{"compound": "ordered MoS0.5SeTe0.5", "space_group": "P3m1", "system": "neutral antisite tellurium on the selenium sublattice (Te(Se)) (site 1 of 2), 24-atom supercell, referenced to the pure elements", "method": "rev-vdW-DF2", "defect formation energy [eV]": 0.71}
{"compound": "CdZrSb2", "space_group": "P3m1", "system": "neutral Sb vacancy (8-fold site), 36-atom cell", "method": "PBE", "mean outward shift of the defect site's first shell of neighbours [Å]": -0.282, "largest shift of a host atom [Å]": 0.811}
{"compound": "TiNiSi2", "space_group": "Pmn21", "system": "(100) facet, 5.7 Å slab", "method": "PBEsol", "remark": "doubtful: it includes the strain energy of another functional's geometry", "surface energy [J/m²]": 1.74}
{"compound": "GaAl2AsSb2", "space_group": "Cm", "system": "neutral antisite gallium on the arsenic sublattice (Ga(As)), 30-atom supercell, referenced to the pure elements", "method": "r²SCAN", "remark": "doubtful", "defect formation energy [eV]": 2.32}
{"compound": "Ga2AlPAs2", "space_group": "I-4m2", "system": "(100) facet, 7.9 Å slab", "method": "HSE06@PBE", "electron affinity [eV]": 3.85}
{"compound": "alpha-quartz SiO2", "space_group": "P3121", "system": "(0001) surface, 7.4 Å film", "method": "PBE0@PBE", "electron affinity [eV]": 4.05, "expt.": "SiO2 (amorphous): electron affinity 0.9 eV (298 K)"}
{"compound": "rutile titanium dioxide", "system": "(100) facet, 6.9 Å slab", "method": "WC", "electron affinity [eV]": 5.61, "expt.": "TiO2 (rutile, P42/mnm): electron affinity 4 eV (single crystal, vacuum-reduced n-type, derived using Au work function 4.9 eV, Au Schottky barrier height)"}
{"compound": "ordered YSc1.5In0.5N3", "space_group": "Pm", "system": "neutral vacant nitrogen site (Vac(N)) (site 6 of 6), simulation box of 36 atoms", "method": "LDA", "remark": "doubtful", "net spin moment of the cell [μB]": 0.000, "largest spin moment on one atom [μB]": 0.000}
{"compound": "rutile GeO2", "space_group": "P42/mnm", "system": "(110) surface, 12.5 Å film", "method": "HSE06@PBE", "ionization potential [eV]": 9.27}
{"compound": "CdIn2Se4", "space_group": "P-42m", "system": "Au substituting for Cd, 1 in 4", "method": "PW91", "remark": "doubtful: it includes the strain energy of another functional's geometry", "substitution energy [eV]": 2.35}
{"compound": "ordered Sc0.5In0.5ZrN2", "space_group": "R3m", "system": "substitutional cadmium on the indium site (Cd(In)), 1/4 substitution", "method": "PET-OMAD-S (machine-learned potential)", "substitution energy [eV]": 0.23}
{"compound": "WGeSi", "space_group": "I4mm", "system": "Bi substituting for Ge, 1 in 9", "method": "PBE", "remark": "doubtful: it includes the strain energy of another functional's geometry", "substitution energy [eV]": 3.07}